Relaxed structures from a DFT study of the etch step (*Ge)SiH2Cl + H2O(g) → *GeH + SiH2Cl(OH)(g) (H2O breaking the last Si-Ge back bond) on Ge(111), with one H on each top Ge atom

They can include metastable forms, forms that only their symmetry keeps from distorting, and reference structures, such as a clean host or a free molecule. Many lattices were held, and may come from another functional. Learned potentials proposed many of the starting structures, and made any amorphous part.

A slab (1 Cl, 54 Ge, 21 H, 1 O and 1 Si atoms), relaxed in r2SCAN+rVV10 with the first 27 atoms held:
78
Lattice="11.9997 0 0 -5.9999 10.3921 0 0 0 27.5" pbc="T T F"
H 0 0 6
H 4 0 6
H 8 0 6
H -2 3.464 6
H 2 3.464 6
H 6 3.464 6
H -4 6.928 6
H 0 6.928 6
H 4 6.928 6
Ge 0 0 7.541
Ge 4 0 7.541
Ge 8 0 7.541
Ge -2 3.464 7.541
Ge 2 3.464 7.541
Ge 6 3.464 7.541
Ge -4 6.928 7.541
Ge 0 6.928 7.541
Ge 4 6.928 7.541
Ge 0 2.309 8.358
Ge 4 2.309 8.358
Ge 8 2.309 8.358
Ge -2 5.773 8.358
Ge 2 5.773 8.358
Ge 6 5.773 8.358
Ge -4 9.237 8.358
Ge 0 9.237 8.358
Ge 4 9.237 8.358
Ge -0.001 2.307 10.792
Ge 4.002 2.313 10.797
Ge 8 2.308 10.794
Ge -2 5.772 10.793
Ge 2.003 5.777 10.801
Ge 5.999 5.77 10.796
Ge -3.998 9.239 10.789
Ge 0.006 9.236 10.796
Ge 3.995 9.235 10.798
Ge 2.003 1.154 11.605
Ge 6.002 1.153 11.613
Ge 10 1.153 11.61
Ge 0.002 4.616 11.606
Ge 4.001 4.619 11.632
Ge 8.002 4.616 11.613
Ge -1.997 8.084 11.602
Ge 2 8.082 11.64
Ge 6.003 8.083 11.601
Ge 2.005 1.152 14.045
Ge 0.001 4.612 14.046
Ge -1.996 8.085 14.041
Ge 6.006 8.084 14.043
Ge 6.009 1.15 14.058
Ge 9.999 1.152 14.051
Ge 4.001 4.613 14.082
Ge 8.005 4.615 14.057
Ge 1.994 8.089 14.094
Ge 0.005 0.001 14.833
Ge -1.993 3.459 14.842
Ge 1.994 3.452 14.846
Ge -3.99 6.929 14.83
Ge -0.011 6.914 14.842
Ge -1.994 10.39 14.835
Ge 8.009 0.009 14.871
Ge 6.01 3.458 14.854
Ge 4.006 6.932 14.856
H 8.029 0.042 16.414
H 1.974 3.416 16.392
H -1.984 3.461 16.392
H 6.025 3.451 16.404
H -3.973 6.939 16.381
H -0.063 6.882 16.389
H -5.984 10.386 16.384
H -1.994 10.381 16.389
Si 4.204 7.005 17.219
H 5.503 6.428 17.639
H 4.061 8.377 17.757
Cl 2.739 5.842 18.125
H 0.046 8.748 18.129
O 1.007 8.74 18.18
H 1.23 7.815 18.337

A slab (1 Cl, 54 Ge, 21 H, 1 O and 1 Si atoms), relaxed in r2SCAN+rVV10 with the first 27 atoms held:
78
Lattice="11.9997 0 0 -5.9999 10.3921 0 0 0 27.5" pbc="T T F"
H 0 0 6
H 4 0 6
H 8 0 6
H -2 3.464 6
H 2 3.464 6
H 6 3.464 6
H -4 6.928 6
H 0 6.928 6
H 4 6.928 6
Ge 0 0 7.541
Ge 4 0 7.541
Ge 8 0 7.541
Ge -2 3.464 7.541
Ge 2 3.464 7.541
Ge 6 3.464 7.541
Ge -4 6.928 7.541
Ge 0 6.928 7.541
Ge 4 6.928 7.541
Ge 0 2.309 8.358
Ge 4 2.309 8.358
Ge 8 2.309 8.358
Ge -2 5.773 8.358
Ge 2 5.773 8.358
Ge 6 5.773 8.358
Ge -4 9.237 8.358
Ge 0 9.237 8.358
Ge 4 9.237 8.358
Ge -0.001 2.312 10.795
Ge 4 2.312 10.795
Ge 8 2.31 10.794
Ge -1.999 5.772 10.795
Ge 2.001 5.775 10.801
Ge 5.998 5.772 10.796
Ge -4 9.239 10.785
Ge 0.006 9.237 10.797
Ge 3.999 9.237 10.797
Ge 2 1.153 11.601
Ge 6.001 1.156 11.611
Ge 10.001 1.155 11.613
Ge 0.002 4.619 11.622
Ge 4 4.619 11.627
Ge 8.001 4.618 11.613
Ge -2 8.084 11.597
Ge 2.004 8.082 11.632
Ge 6.005 8.084 11.602
Ge 1.998 1.149 14.039
Ge -2.007 8.089 14.033
Ge 6.011 8.088 14.04
Ge 5.999 1.158 14.053
Ge 10.004 1.157 14.057
Ge 0.001 4.611 14.071
Ge 3.999 4.619 14.076
Ge 8.002 4.619 14.056
Ge 2.01 8.084 14.083
Ge 4 -0.001 14.832
Ge 8.002 0.008 14.847
Ge 2.001 3.444 14.846
Ge -3.994 6.928 14.837
Ge -0.013 6.933 14.821
Ge 4.028 6.934 14.841
Ge -5.996 10.391 14.842
Ge 6.005 3.465 14.853
Ge 9.997 3.463 14.856
H 7.999 0.021 16.399
H 1.993 3.372 16.391
H 6.01 3.461 16.404
H 9.996 3.459 16.405
H -3.983 6.935 16.387
H -0.086 6.957 16.372
H 4.102 6.969 16.38
H -5.988 10.385 16.392
H -1.999 10.381 16.383
H 2.123 5.628 17.146
H 1.191 8.297 17.6
O 1.819 7.947 18.24
Si 1.885 6.327 18.423
Cl 0.122 5.559 19.142
H 2.946 6.072 19.409

A slab (1 Cl, 54 Ge, 21 H, 1 O and 1 Si atoms), relaxed in r2SCAN+rVV10 with the first 27 atoms held:
78
Lattice="11.9997 0 0 -5.9999 10.3921 0 0 0 27.5" pbc="T T F"
H 0 0 6
H 4 0 6
H 8 0 6
H -2 3.464 6
H 2 3.464 6
H 6 3.464 6
H -4 6.928 6
H 0 6.928 6
H 4 6.928 6
Ge 0 0 7.541
Ge 4 0 7.541
Ge 8 0 7.541
Ge -2 3.464 7.541
Ge 2 3.464 7.541
Ge 6 3.464 7.541
Ge -4 6.928 7.541
Ge 0 6.928 7.541
Ge 4 6.928 7.541
Ge 0 2.309 8.358
Ge 4 2.309 8.358
Ge 8 2.309 8.358
Ge -2 5.773 8.358
Ge 2 5.773 8.358
Ge 6 5.773 8.358
Ge -4 9.237 8.358
Ge 0 9.237 8.358
Ge 4 9.237 8.358
Ge 0.004 2.307 10.796
Ge 4 2.31 10.802
Ge 7.999 2.307 10.794
Ge -1.999 5.777 10.784
Ge 2.008 5.769 10.798
Ge 5.996 5.773 10.798
Ge -4 9.244 10.797
Ge 0 9.24 10.79
Ge 4.004 9.238 10.795
Ge 2.004 1.157 11.637
Ge 6.001 1.152 11.618
Ge 10.003 1.154 11.612
Ge 0 4.621 11.595
Ge 4.006 4.615 11.644
Ge 8.005 4.621 11.593
Ge -1.999 8.084 11.601
Ge 2.002 8.082 11.6
Ge 6.004 8.082 11.62
Ge 0 4.621 14.03
Ge 8.007 4.619 14.026
Ge -2 8.09 14.038
Ge 1.998 8.083 14.041
Ge 5.999 1.148 14.063
Ge 2.009 1.155 14.088
Ge 10.003 1.153 14.056
Ge 4.014 4.604 14.102
Ge 6.011 8.083 14.068
Ge -1.995 3.469 14.823
Ge 6.041 3.451 14.848
Ge -3.983 6.918 14.836
Ge -0.004 6.926 14.821
Ge 4.002 6.93 14.845
Ge 2.004 10.388 14.841
Ge 0.002 0.002 14.857
Ge 1.985 3.473 14.853
Ge -1.991 10.383 14.864
H -0.001 0.003 16.409
H -1.993 3.478 16.374
H 1.89 3.519 16.399
H 6.181 3.45 16.382
H -3.967 6.909 16.386
H -0.009 6.92 16.372
H -1.979 10.316 16.407
H 2.007 10.377 16.393
Si 3.845 7.039 17.21
O 4.144 2.405 17.543
H 2.494 6.646 17.677
H 4.167 8.391 17.726
H 4.381 3.313 17.77
H 3.256 2.294 17.897
Cl 5.185 5.733 18.116

A slab (1 Cl, 54 Ge, 21 H, 1 O and 1 Si atoms), relaxed in r2SCAN+rVV10 with the first 27 atoms held:
78
Lattice="11.9997 0 0 -5.9999 10.3921 0 0 0 27.5" pbc="T T F"
H 0 0 6
H 4 0 6
H 8 0 6
H -2 3.464 6
H 2 3.464 6
H 6 3.464 6
H -4 6.928 6
H 0 6.928 6
H 4 6.928 6
Ge 0 0 7.541
Ge 4 0 7.541
Ge 8 0 7.541
Ge -2 3.464 7.541
Ge 2 3.464 7.541
Ge 6 3.464 7.541
Ge -4 6.928 7.541
Ge 0 6.928 7.541
Ge 4 6.928 7.541
Ge 0 2.309 8.358
Ge 4 2.309 8.358
Ge 8 2.309 8.358
Ge -2 5.773 8.358
Ge 2 5.773 8.358
Ge 6 5.773 8.358
Ge -4 9.237 8.358
Ge 0 9.237 8.358
Ge 4 9.237 8.358
Ge -0.004 2.306 10.796
Ge 4.001 2.309 10.791
Ge 8.005 2.304 10.796
Ge -2.001 5.77 10.793
Ge 1.999 5.774 10.792
Ge 6.003 5.776 10.797
Ge -4.004 9.235 10.797
Ge -0.002 9.239 10.791
Ge 4.005 9.24 10.799
Ge 2.002 1.154 11.603
Ge 6.001 1.156 11.611
Ge 10.002 1.152 11.639
Ge 0.001 4.616 11.608
Ge 4.002 4.618 11.604
Ge 8.001 4.613 11.611
Ge -1.999 8.08 11.605
Ge 2.002 8.084 11.598
Ge 6 8.08 11.634
Ge 2.004 1.149 14.041
Ge -0.004 4.612 14.05
Ge 4.003 4.614 14.045
Ge -1.997 8.081 14.046
Ge 2 8.087 14.035
Ge 6.006 1.149 14.052
Ge 10 1.147 14.091
Ge 8.003 4.613 14.053
Ge 6.011 8.084 14.087
Ge 2.001 3.458 14.827
Ge 6.003 3.46 14.843
Ge -3.982 6.917 14.848
Ge 0.008 6.923 14.825
Ge 3.995 6.925 14.842
Ge -1.995 10.39 14.832
Ge 0.015 0.005 14.859
Ge 10 3.46 14.855
Ge 1.997 10.383 14.862
H 0.071 0.023 16.403
H -1.992 3.483 16.405
H 2.011 3.457 16.378
H 5.997 3.468 16.395
H -3.943 6.903 16.396
H 0.017 6.925 16.377
H -1.998 10.386 16.383
H 1.97 10.362 16.405
Si 3.808 6.888 17.217
H 3.642 5.509 17.737
H 2.684 7.733 17.685
Cl 5.519 7.648 18.128
O 9.962 0.278 18.152
H 4.552 9.915 18.266
H 9.978 0.727 19.002

A slab (1 Cl, 54 Ge, 21 H, 1 O and 1 Si atoms), relaxed in r2SCAN+rVV10 with the first 27 atoms held:
78
Lattice="11.9997 0 0 -5.9999 10.3921 0 0 0 27.5" pbc="T T F"
H 0 0 6
H 4 0 6
H 8 0 6
H -2 3.464 6
H 2 3.464 6
H 6 3.464 6
H -4 6.928 6
H 0 6.928 6
H 4 6.928 6
Ge 0 0 7.541
Ge 4 0 7.541
Ge 8 0 7.541
Ge -2 3.464 7.541
Ge 2 3.464 7.541
Ge 6 3.464 7.541
Ge -4 6.928 7.541
Ge 0 6.928 7.541
Ge 4 6.928 7.541
Ge 0 2.309 8.358
Ge 4 2.309 8.358
Ge 8 2.309 8.358
Ge -2 5.773 8.358
Ge 2 5.773 8.358
Ge 6 5.773 8.358
Ge -4 9.237 8.358
Ge 0 9.237 8.358
Ge 4 9.237 8.358
Ge -0.001 2.307 10.785
Ge 4.006 2.304 10.795
Ge 7.992 2.308 10.796
Ge -2.004 5.774 10.794
Ge 2 5.775 10.793
Ge 5.999 5.779 10.797
Ge -4.003 9.234 10.799
Ge -0.003 9.243 10.799
Ge 4.003 9.235 10.797
Ge 2 1.155 11.6
Ge 6.001 1.153 11.644
Ge 9.999 1.156 11.597
Ge -0.001 4.614 11.594
Ge 4.002 4.615 11.603
Ge 7.997 4.617 11.611
Ge -1.998 8.082 11.62
Ge 1.998 8.084 11.611
Ge 5.999 8.083 11.64
Ge 2.004 1.15 14.036
Ge 10.001 1.153 14.032
Ge -0.003 4.601 14.03
Ge 4.001 4.614 14.043
Ge 5.996 1.146 14.098
Ge 7.995 4.616 14.053
Ge -2.005 8.087 14.067
Ge 2.002 8.082 14.057
Ge 6.003 8.088 14.095
Ge 0.002 0.02 14.844
Ge 8.019 0 14.849
Ge 2 3.458 14.824
Ge 9.998 3.456 14.828
Ge -0.001 6.906 14.813
Ge 3.987 0 14.865
Ge 6 3.465 14.857
Ge -3.994 6.917 14.86
Ge 3.997 6.917 14.856
H 3.934 0.01 16.407
H 8.113 0.021 16.393
H 0.011 0.071 16.389
H -1.985 3.451 16.378
H 1.996 3.464 16.375
H 6.005 3.49 16.406
H 0 6.822 16.368
H -3.976 6.9 16.409
Si 3.857 6.786 17.23
H -0.158 8.375 17.511
H 4.13 5.41 17.711
H 2.502 7.192 17.686
O -0.025 9.298 17.756
Cl 5.208 8.047 18.144
H 0.871 9.32 18.107

A slab (1 Cl, 54 Ge, 21 H, 1 O and 1 Si atoms), relaxed in r2SCAN+rVV10 with the first 27 atoms held:
78
Lattice="11.9997 0 0 -5.9999 10.3921 0 0 0 27.5" pbc="T T F"
H 0 0 6
H 4 0 6
H 8 0 6
H -2 3.464 6
H 2 3.464 6
H 6 3.464 6
H -4 6.928 6
H 0 6.928 6
H 4 6.928 6
Ge 0 0 7.541
Ge 4 0 7.541
Ge 8 0 7.541
Ge -2 3.464 7.541
Ge 2 3.464 7.541
Ge 6 3.464 7.541
Ge -4 6.928 7.541
Ge 0 6.928 7.541
Ge 4 6.928 7.541
Ge 0 2.309 8.358
Ge 4 2.309 8.358
Ge 8 2.309 8.358
Ge -2 5.773 8.358
Ge 2 5.773 8.358
Ge 6 5.773 8.358
Ge -4 9.237 8.358
Ge 0 9.237 8.358
Ge 4 9.237 8.358
Ge 0.001 2.311 10.795
Ge 3.999 2.312 10.791
Ge 8.004 2.306 10.794
Ge -1.997 5.771 10.793
Ge 2.001 5.779 10.798
Ge 6.002 5.773 10.792
Ge -3.997 9.244 10.791
Ge 0.007 9.233 10.797
Ge 3.999 9.239 10.798
Ge 2.004 1.16 11.614
Ge 6 1.153 11.601
Ge 10.005 1.154 11.624
Ge 0.005 4.619 11.616
Ge 4.002 4.62 11.609
Ge 8.003 4.616 11.607
Ge -1.998 8.082 11.604
Ge 2.006 8.082 11.638
Ge 6.004 8.083 11.599
Ge 5.994 1.156 14.039
Ge 8.006 4.616 14.048
Ge -1.998 8.084 14.045
Ge 6.002 8.088 14.037
Ge 2.002 1.154 14.056
Ge 10.014 1.155 14.071
Ge 0.001 4.615 14.06
Ge 4.001 4.618 14.053
Ge 2 8.075 14.094
Ge 7.997 0.009 14.828
Ge 6.007 3.462 14.836
Ge -3.999 6.926 14.825
Ge -1.997 10.39 14.838
Ge -1.997 3.464 14.853
Ge 2.003 3.462 14.851
Ge -0.012 6.921 14.857
Ge 4.019 6.925 14.859
Ge -5.987 10.386 14.857
H 7.944 0.032 16.384
H 6.016 3.449 16.387
H -1.999 3.47 16.402
H 2.011 3.463 16.401
H -0.048 6.911 16.403
H 7.999 6.923 16.377
H -5.973 10.376 16.4
H -1.983 10.386 16.387
Si 4.216 6.873 17.235
H 9.393 0.204 17.645
H 4.444 5.487 17.713
H 5.321 7.746 17.695
O 10.155 0.161 18.236
Cl 2.484 7.54 18.158
H 3.899 9.882 18.878
